First-principles data

According to ωB97M-V//r²SCAN+rVV10 with a CCSD(T) cluster correction, the reaction O-H* + O-BCl2* → (O)2BCl* + HCl (later ligand exchange; following O-H* + BCl3 → O-BCl2* + HCl; the grafted B is bonded to one O of the surface) on low-cristobalite SiO2(101) with 4.9 single silanol groups per square nanometre (surface cell area 1.63 nm²) (remark: not checked against measurements) has an overall reaction energy, products separated of 0.44 eV, a ΔE_rxn (adsorbed products, before desorption) of 0.10 eV and an energy cost of desorbing the gaseous product from the surface of 0.34 eV.
At the r²SCAN+rVV10 level, the reaction Mo(MeCp)(CO)2(NO) → O* + C8H7MoNO2* (Mo(MeCp)(CO)2(NO) = dicarbonyl(methylcyclopentadienyl)(nitrosyl)molybdenum) on bare Cu(111) slab (0.88 nm² surface unit cell) shows a d_TS(N–O) of the bond cleaved in the reaction of 1.74 Å, a lower bound for the imaginary normal-mode frequency of the first-order saddle point of 460 1/cm and a zero-point correction to the activation energy measured from the separated reactants of -0.10 eV.
At the PBEsol on r²SCAN+rVV10 geometries level, a free-standing (011) film of 8 cation layers cut from polar orthorhombic (Pca21) Hf0.5Zr0.5O2 (polar axis c, Hf and Zr in alternate planes, with 5 H2O taken up on each face per 37 Å² cell) (remark: not checked against measurements; some molecules are loosely bound and turn easily; sensitive to the arrangement of H) shows a vacuum level difference between the polar faces (positive minus negative) of -2.56 eV.
At the r2SCAN level, an O atom (bonded to 1 In and 3 Zn; 3.58 Å from the defect) at interstitial H (charge +1; as a hydroxyl; nearest metals Zn at 2.4 Å, Zn at 2.4 Å, Zn at 2.5 Å, Zn at 2.7 Å and Zn at 2.8 Å) in amorphous In-Ga-Zn oxide (In:Ga:Zn = 1:1:4) (remark: such values missed their lab check; a learned potential made the glass) shows a C_Q(¹⁷O) of 3.02 MHz and a η_Q of 0.76.
According to r²SCAN molecular dynamics, the recoil ejection of TiF from the surface of (100) surface of TiN, initially bare, with 5.6 fluorine atoms added per square nanometer (0.71 nm² cell, 0 K, one simulation of a 8.993 eV kick along the outward normal to the whole TiF unit, which is anchored by 5 Ti-N bonds and whose Ti sits 1.79 Å below the top atom) has an out-of-plane translational kinetic energy of the TiF group at time 120.88 fs of 1.15 eV.
At the r²SCAN+rVV10 level, a surface Ir atom (bonded to 9 Ir, and to N of the adsorbate; 1.0 Å below the adsorbate-free surface's top heavy atom; one of 2 alike) beside intact adsorbed Sn(NMe2)4 on Ir(111) slab with a p(2×2) array of O adatoms in threefold fcc positions (¼ monolayer) (θ = 0.98 nm⁻²) (remark: partly dissociated, with a bond stretched by over 18%) shows a shortest Ir-Ir bond distance of 2.69 Å, a longest Ir–Ir bond length of 2.84 Å and a distance from surface Ir to the bonded N atom of the adsorbate of 2.15 Å.
According to RPBE at r²SCAN's lattice, the H–Cu complex (H_i–Cu_Zn) in zinc oxide (charge 0, Cs symmetry, local vibrational mode: the highest of 4, mainly a stretch of O-H) has a harmonic frequency ω of 3237 1/cm.
At the PW6B95-D3(BJ)//ωB97X-D3(BJ) level, the product complex of the gas-phase reaction Al(CH3CH(CH3)O)(CH3)2 + SiH(OSiH3)3 → AlH(CH3CH(CH3)O)(CH3) + Si(CH3)(OSiH3)3 (singlet; second reactant: a molecular model of a hydride; surface modeled: silica) (remark: not checked against measurements) shows a H_rel (298 K, separated reactants as zero) of -113.7 kJ/mol.
According to RPBE//r²SCAN+rVV10, the etch step *Al + *NH2 + HF(g) + HF(g) → *Al-F + HF(g) + NH3(g) (HF turning NH2 into NH3, with a second HF as the proton's relay) on AlN(10-10) surface with one NH2 on every surface Al atom and one H on every surface N atom (0.93 nm² supercell) (remark: not checked against measurements) has an energy of the separated products relative to the separated reactants of -1.57 eV, a reaction energy from separated reactants to adsorbed products of -0.53 eV and a desorption energy E_des of both gas-phase products of -1.04 eV.
At the rev-vdW-DF2//r²SCAN+rVV10 level, the etch step (*Si)2(*SiH)SiF + HF(g) → (*Si)2SiF2 + *SiH2 (HF breaking the Si-Si dimer bond; doped with P; P in place of a subsurface Si, two bonds from the site) on H/Si(100)-(2×1) with H-Si-Si-H dimers (1.18 nm² supercell) (remark: not checked against measurements; a state is metallic, and so sensitive to the k-mesh) shows an adsorption energy E_ads before reaction (negative = exothermic) of -0.35 eV.
According to r²SCAN+rVV10//rev-vdW-DF2, atomic H adsorbed on Al-terminated θ-CuAl2(001) precovered with 21.9 Cu per nm² (1.46 nm² surface supercell) (remark: the same calculation in rev-vdW-DF2 missed its lab check on clean surfaces; the surface itself rearranges; the layer rearranges into a lower form than its reference; an adsorbed state may be short-lived; the layer is metastable) has a formation energy relative to H2(g) of -0.24 eV and a shift in adsorption energy vs. the clean surface (positive if weaker) of -0.17 eV.
According to r²SCAN molecular dynamics, one impact of a neutral 15 eV He atom on bare (100) face of W (incident along the normal, on a line that passes 1.29 Å from W at the top and 1.64 Å from W at the top, slab at 0 K, at the moment of the greatest force on the projectile) (remark: one trajectory, not a mean) has a F_net on the projectile of 40.1 eV/Å, a projectile–nearest W distance of 1.19 Å, a projectile depth below the topmost host atom (negative if above) of 0.10 Å and an E_kin of the projectile of 1.30 eV.
According to B2GP-PLYP-D3(BJ)//ωB97X-D3(BJ), dissociative electron ionisation of an isolated IrF(NH2) molecule into IrF⁺, neutral NH2 and 2 outgoing electrons (remark: not checked against measurements; a ground state's spin is unsure; spin-contaminated) has a thermochemical threshold E_th(0 K) of 13.16 eV.
At the rev-vdW-DF2 level, one germanium atom incorporated on the molybdenum sublattice of tetragonal MoSi2 at 3.1 Å below the silicon-terminated (112) face shows a vertical offset of Ge above the highest atoms of the clean substrate of -2.44 Å, a Ge displacement from the ideal lattice site of 0.64 Å, a distance from the germanium atom to its nearest silicon neighbor of 2.60 Å, a distance from the germanium atom to its nearest molybdenum neighbor of 2.79 Å, a Bader charge on Ge of -0.02 e and a largest shift in a host atom's position of 1.03 Å.
According to PBEsol, Ag substituting for Al at the Σ5 (310)[001] symmetric tilt grain boundary in CsCl-type NiAl (1.29 solute atoms per nm²) (remark: not checked against measurements) has a segregation energy relative to the equivalent site in bulk NiAl (negative if bound), most stable site of -0.66 eV.
According to r²SCAN+rVV10//rev-vdW-DF2, the surface step CH2N(ads) → CH2(ads) + N(ads) on CsCl-structured RuSi(110) with mixed Ru/Si termination (remark: not checked against measurements) has a surface reaction energy ΔE, each adsorbate in its own cell of 0.95 eV.
According to transition-state theory on ωB97M-V//r²SCAN+rVV10, the reaction O-H* + HfCl4 → O-HfCl3* + HCl at a full inhibitor layer of (dimethylamino)trimethylsilane (bound by SiMe3(NMe2) + H* → SiC3H9* + C2H7N; 2.7 per nm²), less one molecule per cell, on amorphous Al2O3 with 7.2 OH/nm² (1.11 nm² slab cell, gas phase at 10 Pa) (remark: not checked against measurements; one patch of a glass that a learned potential made; the slab has a lower form; with estimated vibrations) has a log10 of the net rate per site in s⁻¹ at 150 °C, ignoring competing reactions of 2.3, a log10 of the net rate per site in s⁻¹ at 250 °C, ignoring competing reactions of 3.9 and a log10 of the net rate per site in s⁻¹ at 350 °C, ignoring competing reactions of 4.1.
According to PBEsol, N_O in a-HfO2 between tungsten electrodes with (110) surfaces (1.1 Å from the outermost atomic plane of the electrode at interface 1, coordinated by 1 Hf and 3 W, 8.8×10¹³ cm⁻²) (remark: one site in one model) has a change in the electrode's Bader electron count caused by the defect of -0.24 and a Bader effective charge of the N atom (negative = electrons gained) of -1.54 e.
At the transition-state theory on optB88-vdW//r²SCAN+rVV10 level, the reaction Hf(NO3)4 → HfN4O12* (scission of its N-O bond) on bare Mo(110) slab (1.12 nm² slab cell, gas phase at 10 Pa) (remark: r2SCAN+rVV10 missed its lab check on sticking probabilities; a lower, reacted state exists; an upper limit; no saddle was found) shows a log10 of the fraction of impinging molecules that react at 250 °C of 0.0.
According to r2SCAN, the 11 O atoms (those within 4 Å of the defect) at an O vacancy (charge +2; the missing O was bonded to 4 In; nearest metals In at 1.8 Å, In at 2.2 Å, In at 2.2 Å, In at 2.8 Å and In at 3.6 Å) in amorphous multicomponent oxide with In, Ga and Zn cations in a mole ratio of 5:1:6 (remark: not checked against measurements; a learned potential made the glass; includes a lasting rearrangement of the glass; without the cell's charged background, about 0.2 eV higher per unit of positive charge) has a mean initial-state ΔE_B(O 1s) relative to the same atoms with no defect of 0.15 eV.
At the PBEsol level, a 4-atom Ru cluster on bare θ-TaN(0001), ending in Ta (unreacted with the surface) (remark: the same calculation in r2SCAN+rVV10 missed its lab check; a larger cell may hold a lower, longer shape) shows an energy of the heaped or upright form less the flat-lying form of 3.19 eV.
At the HSE06 level, the B–B complex (B_C–B_C) in 4H-silicon carbide (P63mc, No. 186) (ground-state configuration in each charge state) (remark: not checked against measurements) shows a relaxation volume ΔV_rel of the +1 charge state, Fermi energy at the valence band edge of 8.5 Å^3, a relaxation volume in charge state +1 with the Fermi level at the conduction band minimum of 8.9 Å^3, a linear strain dependence of the formation energy under in-plane biaxial tension on (001), defect charge +1, Fermi level pinned at the valence band edge of -103 meV/%, a dE_f/dε for uniaxial stress ∥ [100] (ε > 0 in tension, q = +1, E_F = E_VBM, min. over orientations) of -97 meV/% and an upper limit over orientations of the formation energy vs. tensile strain slope, uniaxial stress along [100], charge +1, Fermi energy at the valence band edge of 73 meV/%.
According to B3LYP-D4/C-PCM, the aqueous cleavage of the Si-C bond of Si(OH)3-CH2SiH3 (a cluster model of SiC or SiCO) by F⁻ with NH4⁺ (microsolvated by 3 additional H2O, c(preassociated etchant) = 1 mol/L, associative path) (remark: this method missed its lab check) has a Gibbs free energy rise ΔG (25 °C, between the two barrier-defining points of ωB97M-V) of 161.1 kJ/mol.
At the r²SCAN+rVV10//rev-vdW-DF2 level, SiH2I2 on Si-terminated RhSi(011) in the MnP structure, indexed with b < a < c (remark: the same calculation in rev-vdW-DF2 missed its lab check; some starts fell apart, so it may be short-lived) shows an adsorption energy (negative values indicate binding) of -0.83 eV and a formation energy relative to HI(g), SiH4(g) and H2(g) of -2.23 eV.
At the RPBE on r²SCAN geometries level, hafnium carbide (Fm-3m, No. 225) shows an E_f (against diamond) of -0.97 eV atom⁻¹.
At the r²SCAN+rVV10 level, ferroelectric orthorhombic (Pca2_1) ZrO2 with 3.12% uncompensated oxygen vacancies (per O site) (no applied stress or strain, modeled with a Zr32O62 cell) (remark: not checked against measurements) shows an average clamped static dielectric constant of 25.0, an ε_∞ (mean) of 5.51, a κ along the long axis a (static, fixed strain) of 21.8, an ε_22(0), electronic plus ionic, at fixed strain of 26.7 and a static dielectric tensor component ε_33 at fixed strain, with 3 along the polar axis c of 26.5.
According to ωB97M-V//ωB97X-D3(BJ), the gas-phase dissociation InH(OMe)2⁺ (rearranged) → InH(OMe) + OCH3⁺ (rearranged) (remark: not checked against measurements) has a reaction energy for dissociation at 0 K of 2.03 eV.
According to r2SCAN, the (100) facet of ruthenium aluminide (Pm-3m, No. 221) (17.9 Å slab, cut between atomic planes 1.49 Å apart, with Ru outermost on one side and Al on the other, reconstructed in a cell of 4.22 × 4.22 Å, on the side cut with Ru outermost, for the outermost Ru atom) (remark: r2SCAN probably overstates the clean faces' magnetism) has a partial charge from Bader analysis of -0.98 e, a d_min(Ru-Al) of 2.459 Å and an atomic moment μ_at of 0.89 Bohr magnetons.
At the LAK on r²SCAN geometries level, an In atom (neighbours O at 2.02, 2.07, 2.09, 2.13 and 2.21 Å; nearest metal In at 3.08 Å; 5.3 Å from the defect) at an O vacancy (charge +1; the missing O was bonded to 2 In and 2 Ga; nearest metals Ga at 1.8 Å, Ga at 1.9 Å, In at 2.6 Å, In at 2.9 Å and Ga at 3.4 Å) in a-InGaO (In:Ga = 2:1) (remark: a learned potential made the glass; this form is never the stable one in HSE06) shows a local s spin magnetization inside the PAW sphere of 0.002 electrons, a p-electron spin moment of the atom within its PAW sphere of 0.003 electrons and a d contribution to the atomic spin moment inside the PAW sphere of 0.001 electrons.
At the r2SCAN level, an O atom (bonded to 2 In and 1 Ga; 3.50 Å from the defect) at an O vacancy holding one H (charge +1; as H on metal; the missing O was bonded to 2 In and 1 Ga; nearest metals Ga at 1.9 Å, In at 2.4 Å, In at 2.9 Å, Zn at 3.3 Å and Zn at 4.0 Å) in low-density a-InGaZnO4 model with ρ = 4.75 g·cm⁻³ (remark: not checked against measurements; a learned potential made the glass; without the cell's charged background, about 0.2 eV higher per unit of positive charge; with the core hole its sign may differ) shows an O 1s binding energy shift in the initial-state approximation, relative to the O mean in the pristine film of 0.11 eV and an initial-state O 1s core-level shift (CLS) from the same atom's binding energy in the pristine structure of 0.17 eV.
At the r2SCAN level, an extra Sn atom in amorphous W4N (relaxed from the largest voids, mean over sites) (remark: not checked against measurements; a learned potential made the glass) shows an E_sol vs. bulk Sn of 2.13 eV.
According to r²SCAN with spin–orbit coupling, LaIr3Ge2 (P6/mmm, No. 191) (geometry optimized at the r²SCAN level) has a ballistic conductance per unit area across the (0001) plane of 0.616 ×10¹⁵ S/m², a ballistic conductance per unit area across the (10-10) plane of 0.233 ×10¹⁵ S/m², a ballistic conductance per unit area across the (11-20) plane of 0.233 ×10¹⁵ S/m² and a ballistic conductance per unit area across the (10-11) plane of 0.525 ×10¹⁵ S/m².